Within PBE0-D3(BJ)//ωB97X-D3(BJ), the loss of O⁻ from NbOBr on gas-phase electron attachment to leave neutral NbBr (remark: not checked against measurements) is found to have a thermochemical onset at 0 K of 5.92 eV.

Within ωB97M-V//ωB97X-D3(BJ), the CH3CH⁺ (rearranged) + F + 2e⁻ channel in the electron ionization of gas-phase CH3CHF (parent molecule: 1-fluoroethyl radical) (remark: not checked against measurements) is found to have a thermochemical onset at 0 K of 12.42 eV.

Within B2GP-PLYP-D3(BJ)//ωB97X-D3(BJ), the gas-phase dissociative electron attachment e⁻ + Mo(MeCp)(CO) → Mo(CO)⁻ + MeCp (remark: not checked against measurements; a ground state's spin is unsure; spin-contaminated) is found to have a thermochemical onset at 0 K of 3.78 eV.

Within B2GP-PLYP-D3(BJ)//ωB97X-D3(BJ), CH⁺ formation from gas-phase CHBr (e⁻ + CHBr → CH⁺ + Br + 2e⁻) (remark: this method's mean absolute error is over its lab check's limit; a ground state's spin is unsure) is found to have a thermochemical onset at 0 K of 14.02 eV.

Within PBE0-D3(BJ)//ωB97X-D3(BJ), the gas-phase ion-pair formation e⁻ + 4-MeOC6H4NH2 → C6H6N⁺ (SMILES Nc1cc[c]cc1) + OCH3⁻ + e⁻ (parent molecule: 4-methoxyaniline) (remark: not checked against measurements) is found to have a thermochemical onset at 0 K of 10.27 eV.

Within PBE0-D3(BJ)//ωB97X-D3(BJ), the gas-phase electron-impact dissociative ionization PO2 + e⁻ → O⁺ + PO + 2e⁻ (remark: not checked against measurements) is found to have a thermochemical onset at 0 K of 18.98 eV.

Within PBE0-D3(BJ)//ωB97X-D3(BJ), the gas-phase dissociative ionization e⁻ + SnCl3(OAc) → SnCl2(OAc)⁺ + Cl + 2 e⁻ (remark: not checked against measurements) is found to have a thermochemical onset at 0 K of 11.08 eV.

Within PBE0-D3(BJ)//ωB97X-D3(BJ), the gas-phase dissociative ionization e⁻ + CrO2HEt → Cr(O)HEt⁺ (rearranged) + O + 2 e⁻ (remark: not checked against measurements; the double hybrid and the other functionals disagree) is found to have a thermochemical onset at 0 K of 11.09 eV.

the gas-phase dissociative ionization e⁻ + TiCp(NMe2) → Ti(NMe2) + Cp⁺ + 2 e⁻ was studied in PBE0-D3(BJ)//ωB97X-D3(BJ) (remark: not checked against measurements; a ground state's spin is unsure), where its thermochemical onset at 0 K equals 12.50 eV.

the gas-phase dissociative ionization e⁻ + InMe2(NH3) → InMe2 + NH3⁺ + 2 e⁻ was studied in r2SCAN-D4//ωB97X-D3(BJ) (remark: not checked against measurements), where its thermochemical onset at 0 K equals 10.46 eV.

Within PBE0-D3(BJ)//ωB97X-D3(BJ), the gas-phase dissociative electron attachment e⁻ + 4-FC6H4NH2 → C6H4F⁻ (SMILES Fc1cc[c]cc1) + NH2 (parent molecule: 4-fluoroaniline) (remark: not checked against measurements) is found to have a thermochemical onset at 0 K of 3.26 eV.

the gas-phase dissociative electron attachment e⁻ + Si(allyl)H3 → SiH3⁻ + allyl was studied in B2GP-PLYP-D3(BJ)//ωB97X-D3(BJ) (remark: not checked against measurements), where its thermochemical onset at 0 K equals 1.78 eV.

Within CCSD(T)//ωB97X-D3(BJ), the gas-phase dissociative ionization e⁻ + AlMe(NHtBu) → Al(NHtBu) + CH3⁺ + 2 e⁻ (remark: not checked against measurements) is found to have a thermochemical onset at 0 K of 11.45 eV.

the gas-phase ion-pair formation e⁻ + SbFBr2 → SbBr2⁺ + F⁻ + e⁻ was studied in ωB97M-V//ωB97X-D3(BJ) (remark: not checked against measurements), where its thermochemical onset at 0 K equals 9.32 eV.

Within PBE0-D3(BJ)//ωB97X-D3(BJ), the gas-phase dissociative electron attachment e⁻ + ClF4 → ClF3 + F⁻ (remark: not checked against measurements) is found to have a thermochemical onset at 0 K of -2.48 eV.

Within ωB97M-V//ωB97X-D3(BJ), the gas-phase ion-pair formation e⁻ + Sb(NMe2)2 → Sb(NMe2)⁺ + NMe2⁻ + e⁻ (remark: not checked against measurements) is found to have a thermochemical onset at 0 K of 8.45 eV.

the gas-phase dissociative ionization e⁻ + Rh(MeCp)(CO)2 → Rh(MeCp)(CO)⁺ + CO + 2 e⁻ was studied in B2GP-PLYP-D3(BJ)//ωB97X-D3(BJ) (remark: not checked against measurements), where its thermochemical onset at 0 K equals 9.22 eV.

Within ωB97M-V//ωB97X-D3(BJ), the gas-phase dissociative electron attachment e⁻ + MoCl5(NHMe) → MoCl4(NHMe)⁻ + Cl (remark: not checked against measurements; far from the other functionals) is found to have a thermochemical onset at 0 K of -2.86 eV.

the EI fragmentation MgBr(OH) + e⁻ → [OH]⁺ + MgBr + 2e⁻ (gas phase) was studied in r2SCAN-D4//ωB97X-D3(BJ) (remark: not checked against measurements), where its thermochemical onset at 0 K equals 17.42 eV.

Within r2SCAN-D4//ωB97X-D3(BJ), the gas-phase dissociative electron attachment e⁻ + InI → In⁻ + I (remark: not checked against measurements; an atom's spin-orbit lowering may be too small) is found to have a thermochemical onset at 0 K of 2.81 eV.

Within B2GP-PLYP-D3(BJ)//ωB97X-D3(BJ), the gas-phase dissociative electron attachment e⁻ + C5Me5 → C10H14 (SMILES C=C1C(C)=C(C)C(C)=C1C) + H⁻ (parent molecule: pentamethylcyclopentadienyl radical) (remark: not checked against measurements) is found to have a thermochemical onset at 0 K of 1.55 eV.

Within ωB97M-V//ωB97X-D3(BJ), the gas-phase dissociative electron attachment e⁻ + BMe2(StBu) → BMe2 + StBu⁻ (remark: not checked against measurements) is found to have a thermochemical onset at 0 K of 2.50 eV.

the gas-phase ion-pair formation e⁻ + Mg(NEt2)(OH) → Mg(OH)⁻ + NEt2⁺ (rearranged) + e⁻ was studied in ωB97M-V//ωB97X-D3(BJ) (remark: not checked against measurements), where its thermochemical onset at 0 K equals 6.94 eV.

Within ωB97M-V//ωB97X-D3(BJ), the gas-phase ion-pair formation e⁻ + Ta(tBu)Cl4 → TaCl4⁻ + tBu⁺ + e⁻ (remark: not checked against measurements; a ground state's spin is unsure) is found to have a thermochemical onset at 0 K of 6.53 eV.